Calculated properties

Mg-doped 3C-SiC (F-43m, 7.6×10²⁰ cm⁻³, 1.56% of Si sites substituted), periodic dopants in charge state q = 0, undoped lattice parameters from r2SCAN, w/o SOC; r²SCAN (remark: not checked against measurements; one dopant per cell can't show mixed charge states); number of free charge carriers in the host bands per impurity atom 0.00
substitutionally doped 2H-MoSe$_{2}$ (P63/mmc, O on Se, site fraction 6.25%, N_O = 2.0×10²¹ cm⁻³), bulk layered structure, periodically repeated neutral impurities, r2SCAN+rVV10 lattice of the pure host, spin-orbit coupling not included; LAK on r²SCAN+rVV10 geometries (remark: not checked against measurements); number of free charge carriers in the host bands per impurity atom 0.00
Ce-doped anatase TiO$_{2}$ (I41/amd) with 6.25% of the Ti sites substituted (1.8×10²¹ cm⁻³), periodic dopants in charge state q = 0, undoped lattice parameters from r2SCAN, w/o SOC; HSE06 on r²SCAN geometries (remark: not checked against measurements); number of free charge carriers in the host bands per impurity atom 0.00; computed undoped host band gap 3.605 eV
Zn$_{2}$SnO$_{4}$ (P$_{4122}$) with Si replacing 12.5% of the Zn atoms, i.e. 3.1×10²¹ Si atoms per cm³, ordered neutral dopants, site CN = 4 (O neighbors), undoped-host lattice (r2SCAN), site sym. 1, w/o SOC; r²SCAN (remark: not checked against measurements; the host is distorted throughout the cell; one dopant per cell can't show mixed charge states); number of free charge carriers in the host bands per impurity atom 0.00
α-Ga2O3 (R-3c) with Ti on 3.12% of the Ga sites (1.3×10²¹ cm⁻³), periodic array of neutral dopants, at the undoped r2SCAN lattice, site symmetry 1, no spin-orbit coupling; TASK on r²SCAN geometries (remark: not checked against measurements; another form is close in energy, and other methods may prefer it; one dopant per cell can't show mixed charge states); number of free charge carriers in the host bands per impurity atom 0.00
V-doped β-Ga$_{2}$O$_{3}$ (C2/m, 1.67% of Ga sites substituted, 6.3×10²⁰ cm⁻³), periodically repeated neutral dopants, site with 6 O neighbors, r2SCAN lattice constants of the pristine host, no SOC; LAK on r²SCAN geometries (remark: not checked against measurements; one dopant per cell can't show mixed charge states); number of free charge carriers in the host bands per impurity atom 0.00
substitutionally doped 2H-MoTe$_{2}$ (P63/mmc, O on Te, site fraction 6.25%, N_O = 1.6×10²¹ cm⁻³), bulk layered structure, periodically repeated neutral impurities, r2SCAN+rVV10 lattice of the pure host, spin-orbit coupling not included; TASK on r²SCAN+rVV10 geometries (remark: not checked against measurements); number of free charge carriers in the host bands per impurity atom 0.00
Zn$_{2}$SnO$_{4}$ (P$_{4122}$) with Ge replacing 25% of the Sn atoms, i.e. 3.1×10²¹ Ge atoms per cm³, periodic dopants in charge state q = 0, undoped lattice parameters from r2SCAN, w/o SOC; r²SCAN (remark: not checked against measurements); number of free charge carriers in the host bands per impurity atom 0.00
AlSb (F-43m) at a substitutional O doping level of 5.4×10²⁰ cm⁻³ (Sb-site dopant fraction x = 3.12%), neutral dopants repeated periodically, r2SCAN-rVV10 lattice constants of the undoped host, site symmetry 3m, SOC neglected; r²SCAN (remark: not checked against measurements; one dopant per cell can't show mixed charge states); number of free charge carriers in the host bands per impurity atom 0.00
MoSe$_{2}$ (2H polytype, P63/mmc) containing 6.7×10²⁰ Ge atoms per cm³ on 2.08% of its Se lattice sites, bulk layered structure, periodically repeated neutral impurities, r2SCAN+rVV10 lattice of the pure host, spin-orbit coupling not included; TASK on r²SCAN+rVV10 geometries (remark: not checked against measurements; one dopant per cell can't show mixed charge states); number of free charge carriers in the host bands per impurity atom 0.00
WS$_{2}$ (2H polytype, P63/mmc) containing 7.7×10²⁰ Tc atoms per cm³ on 4.17% of its W lattice sites, bulk, neutral dopants in a periodic supercell, pristine r2SCAN+rVV10 lattice constants, C2v site symmetry, SOC neglected; TASK on r²SCAN+rVV10 geometries (remark: not checked against measurements; another form is close in energy, and other methods may prefer it; one dopant per cell can't show mixed charge states); number of free charge carriers in the host bands per impurity atom 0.00
AlN (P63mc) with Sb on 2.78% of the N sites (1.3×10²¹ cm⁻³), periodic array of neutral dopants, at the undoped r2SCAN lattice, no spin-orbit coupling; r²SCAN (remark: not checked against measurements); number of free charge carriers in the host bands per impurity atom 0.00
SnO$_{2}$ (tetragonal, P42/mnm) with 1.04% Se occupancy of the O site (5.7×10²⁰ cm⁻³), periodic neutral doping, host r2SCAN lattice, single mirror plane at the site, without spin-orbit coupling; LAK on r²SCAN geometries (remark: not checked against measurements; another form is close in energy, and other methods may prefer it); number of free charge carriers in the host bands per impurity atom 0.00
heavily manganese-doped β-Ga$_{2}$O$_{3}$ (C2/m) with dopants occupying 8.33% of the gallium sites (3.2×10²¹ atoms/cm³), charge-neutral periodic doping, site bonded to 6 oxygen atoms, cell fixed to the undoped r2SCAN lattice, dopant site symmetry m, no spin-orbit interaction; TASK on r²SCAN geometries (remark: not checked against measurements; another form is close in energy, and other methods may prefer it; one dopant per cell can't show mixed charge states); number of free charge carriers in the host bands per impurity atom 0.00
MoSe$_{2}$ (2H polytype, P63/mmc) containing 3.2×10²⁰ O atoms per cm³ on 1% of its Se lattice sites, bulk layered structure, periodically repeated neutral impurities, r2SCAN+rVV10 lattice of the pure host, spin-orbit coupling not included; r²SCAN on r²SCAN+rVV10 geometries (remark: not checked against measurements); number of free charge carriers in the host bands per impurity atom 0.00
indium-doped diamond (Fd-3m, 1.56% of C sites substituted, 2.8×10²¹ cm⁻³), periodic dopants in charge state q = 0, undoped lattice parameters from r2SCAN, w/o SOC; LAK on r²SCAN geometries (remark: not checked against measurements; one dopant per cell can't show mixed charge states); number of free charge carriers in the host bands per impurity atom 0.00